First-principles data

When the reaction Nb-O + NH3 → Nb-NH2 + H-O of one molecule with one Nb-O bond in glassy Nb₂O₅ (FS of the reaction at a single 3.39 Å bond chosen for low ETS, 5 O around the attacked Nb and 2 Nb around the leaving O, its other bonds at 113° and 134° to this one) is calculated with r²SCAN+rVV10 (remark: a learned potential made the glass; other bonds change too; the attacked bond doesn't fully break), the Bader atomic charge Q of the attacked niobium centre is 2.75 e, the Bader effective charge of the departing O atom is -1.26 e, the QTAIM charge of the molecule's N atom is -1.37 e and the Bader charge on the transferred H atom is 0.65 e.